Calculations on the cesium lithium lutetium chloride Cs2LiLuCl6 [R-3m] with WC yield an energy of formation of -2.31 eV per atom.